First-principles data

[r²SCAN with HSE06 band edges] zinc-blende GaP (F-43m), Ge on P's site (remark: a further charge may be stable; this method missed its lab check): maximum stable charge state, q_max = 0.00 e, lowest value of q among the stable charge states = -1 e